Simulation summary

According to r²SCAN+rVV10, HfI4 adsorbed on a full inhibitor layer of ethanol (bound by EtOH → C2H5O* + ½ H2; 4.7 per nm²), less one molecule per cell, on clean Cu(111) (1.48 nm² cell) (remark: the inhibitors move aside, over an unknown barrier) has a minimum interatomic distance between Hf of the adsorbed molecule and Cu of the substrate surface of 2.84 Å, a minimum interatomic distance between I of the adsorbed molecule and Cu of the substrate surface of 2.60 Å, a closest Hf···O contact, Hf of the molecule to O of an inhibitor of 1.87 Å, a vertical distance of the precursor's Hf above the undisturbed layer's highest heavy atom of -0.7 Å and a q_Bader of the adsorbed molecule of 0.24 e.